| Compound | Space group | Case | Method | Remark | Surface energy [J/m^2] |
|---|---|---|---|---|---|
| Co5Si(1 1 0) slab | P4/mmm, tetragonal | film thickness 7.3 Å | HSE06 hybrid DFT | doubtful: it includes the strain energy of another functional's geometry | 1.52 |
| DyHg | Pm-3m | (110) surface, 5.2 Å film | DFT (PBEsol) | - | 0.81 |
| RbK2Bi(11-20) slab | P-6m2, hexagonal | film thickness 6.2 Å | r2SCAN meta-GGA | - | 0.19 |
| NiCuAl2(1 1 0) slab | Fm-3m, cubic | film thickness 10.3 Å | DFT (PBEsol) | - | 1.48 |
| Zr2Ni2In(1 1 0) slab | Cmmm, orthorhombic | film thickness 7.5 Å | r2SCAN+rVV10 | - | 2.27 |
| Sr2Ca2Bi2S | I4/mmm | (100) surface, 12.9 Å film | BEEF-vdW | doubtful: it includes the strain energy of another functional's geometry | 0.62 |
| Pd5Se(0 1 0) slab | C2/m, monoclinic | film thickness 8.7 Å | SevenNet-0 (machine-learned potential) | - | 0.84 |
| WRh(1 0 0) slab | Pmma, orthorhombic | film thickness 6.6 Å | DFT-LDA | doubtful: it includes the strain energy of another functional's geometry | 3.08 |
| Ti2Cu3Al(0 1 0) slab | Cmmm, orthorhombic | film thickness 12.7 Å | DFT (PBEsol) | - | 2.05 |
| NbVRu2 | P4/mmm | (110) surface, 8.2 Å film | r2SCAN+rVV10 | - | 3.14 |
| MgZrRhIn(1 1 0) slab | F-43m, cubic | film thickness 4.6 Å | DFT (PBEsol) | - | 1.41 |
| Y2Cu2Ga(0 1 0) slab | C2/c, monoclinic | film thickness 10.8 Å | MACE-MPA-0 (machine-learned potential) | - | 1.17 |
| CdGa4Bi4S(0 1 0) slab | R3m, rhombohedral | film thickness 8.9 Å | HSE06 hybrid DFT | doubtful: it includes the strain energy of another functional's geometry | 0.32 |
| Sc4O(1 1 0) slab | Cmce, orthorhombic | film thickness 11.2 Å | MACE-MPA-0 (machine-learned potential) | - | 1.65 |
| Bi2O2Se(1 0 0) slab | C2/c, monoclinic | film thickness 16.5 Å | HISS+SOC | doubtful: it includes the strain energy of another functional's geometry | 0.11 |
| Ni4Cu3(1 0 0) slab | I4/mmm, tetragonal | film thickness 4.9 Å | HSE12s | doubtful: it includes the strain energy of another functional's geometry | 0.91 |